| Compound | System | Method | Remark | ⁹¹Zr isotropic hyperfine coupling constant [MHz] |
|---|---|---|---|---|
| monoclinic zirconium oxide | C–Mg complex (CO–MgZr), charge -1, spin 1/2, on the O site with 3 Zr at a mean 2.09 Å, about C1 symmetry, nucleus: Zr with 6 O at 2.10 to 2.29 Å and 1 C at 2.38 Å, 2.38 Å from the atom with the most spin | HSE06 | this charge is never the stable one; the isotropic part is numerically unsure by about 3 MHz; the isotropic part lacks core polarization | -47.8 |